Calculated properties

When orthorhombic sodium tantalate in Pnma, No. 62 (at p = 3 GPa) is calculated with DFT-PBEsol (remark: doubtful), the orientationally averaged effective hole mass (harmonic average) is 2.397 m₀.
We ran PET-OMAD-S (machine-learned potential) on rhombohedral Al5 W1 in R32, No. 155 and found that its cell volume per atom is 15.2 Å³/atom.
When trigonal Bi2 Ge2 S5 in P-3m1, No. 164 (ordering with P-3m1 symmetry, 29% of pairs unlike) is calculated with rev-vdW-DF2, the cell volume per atom is 23.4 Å³/atom.
We ran DFT-PBEsol on TaPt6Sn in P4/mmm and found that its electronic DOS in a window of about ±0.2 eV centered on the Fermi energy is 0.538 states/eV per atom, its shear modulus (VRH average) is 76.18 GPa, its polycrystalline Young's modulus (Hill) is 207.2 GPa, its single-crystal elastic constant C11 is 355.1 GPa, its single-crystal elastic constant C12 is 201.7 GPa and its single-crystal elastic constant C13 is 192.9 GPa.
We ran r2SCAN+rVV10 on monoclinic S2 Se4 Sn3 Te2 W1 in Pm, No. 6 and found that its ρ is 6.198 g/cm^3, its mean nearest-neighbor separation is 2.626 Å, its cell parameter a is 6.702 Å, its unit-cell parameter b is 3.645 Å, its cell length c is 13.04 Å and its conventional unit cell angle β is 98.79 °.
We ran DFT-PBEsol on hexagonal barium selenide in P6₃mc, No. 186 (remark: doubtful: the cell is unstable against strain in DFT) and found that its single-crystal elastic constant C11 is 32.82 GPa, its single-crystal elastic constant C12 is 49.53 GPa, its single-crystal elastic constant C13 is 4.54 GPa, its single-crystal elastic constant C33 is 43.44 GPa and its single-crystal elastic constant C44 is 7.98 GPa.
When monoclinic Ca3 Mn2 N4 in C2/m, No. 12 (NSP calculation) is calculated with vdW-DF-cx (remark: doubtful: it includes the strain energy of another functional's geometry), the energy difference ΔE with respect to the ferromagnetically initialised state is -3.07 meV per Mn atom.
We ran rVV10 on monoclinic Nb2 Pd1 Te6 in C2/m, No. 12 and found that its electronic DOS in a window of about ±0.2 eV centered on the Fermi energy is 0.306 states/eV per atom.
When tetragonal Ge1 Mn8 in I4/mmm, No. 139 is calculated with BEEF-vdW, the formation energy is 0.03 eV atom⁻¹.
When Mg2ScPd3 in P4/mmm is calculated with BEEF-vdW, the K0 is 92 GPa.
When CaAg2SnS4 in I-42m is calculated with PET-OMAD-S (machine-learned potential), the shear modulus (VRH average) is 7.80 GPa, the polycrystalline Young's modulus (Hill) is 22.18 GPa, the single-crystal elastic constant C11 is 67.05 GPa, the single-crystal elastic constant C12 is 62.12 GPa, the single-crystal elastic constant C13 is 46.81 GPa and the single-crystal elastic constant C33 is 42.67 GPa.
We ran rVV10 on orthorhombic Cr1 Rh1 Te1 in Cmcm, No. 63 (at p = 4 GPa) and found that its cell parameter a is 3.783 Å, its unit-cell parameter b is 15.88 Å, its cell length c is 3.855 Å, its ρ is 8.105 g/cm^3, its mean nearest-neighbor separation is 2.502 Å and its average distance from the Rh site to its 10 nearest neighbors is 2.641 Å.
We ran rMS-RPBEl on trigonal magnesium orthosilicate in P-3m1, No. 164 ((0001) plane strained biaxially by -1.6%) and found that its calculated band-gap energy is 5.26 eV. Experimentally, unstrained Mg2SiO4 (forsterite, Pnma) has an optical gap of 7.5 eV (single crystal, onset of absorption, possibly excitonic, band gap may be higher, optical transmission).
When HfZr2S6 in P-31m is calculated with MN15-L, the calculated band-gap energy is 1.37 eV.
When YBiO2Se in Cmcm (+2.4% biaxial strain in the (100) plane) is calculated with hybrid DFT (HSE06), the calculated band-gap energy is 2.13 eV.
We ran HISS on Y3MnAl3SiGe in P-6 (no spin) and found that its calculated band-gap energy is 0.00 eV.
When In4AlP3Bi2 in I-4m2 is calculated with vdW-DF2, the cell volume per atom is 32.8 Å³/atom.
We ran DFT-PBEsol on FeNb2O6 in P42/mnm and found that its formation energy is -2.32 eV atom⁻¹.
When hexagonal As1 C2 Se1 Sn4 in P-6m2, No. 187 is calculated with DFT (r2SCAN), the cell volume per atom is 18.8 Å³/atom.
We ran DFT (LDA) on cubic Ir1 Mo1 Ta1 Ti1 in F-43m, No. 216 and found that its electronic DOS in a window of about ±0.2 eV centered on the Fermi energy is 0.331 states/eV per atom and its mean carrier speed at the Fermi energy is 3.894 10⁵ m/s.
When HfPd in Pmma is calculated with HSE12s, the electronic DOS in a window of about ±0.4 eV centered on the Fermi energy is 0.602 states/eV per atom.
When Mn3Al2Ge in Cmmm is calculated with PET-OMat-S (machine-learned potential) (remark: without LO-TO splitting), the highest Γ-point phonon frequency is 352 cm-1.
When hexagonal palladium silicide in P6₃/mmc, No. 194 is calculated with DFT-PBEsol, the electronic DOS in a window of about ±0.2 eV centered on the Fermi energy is 0.460 states/eV per atom.
When tetragonal Ag1 B1 Cd1 Hg1 Se4 in I-4, No. 82 (under uniaxial strain of +3% in the [100] direction) is calculated with vdW-DF-cx (remark: doubtful: the gap is so narrow that the bands may be crossed or inverted), the calculated band-gap energy is 0.05 eV.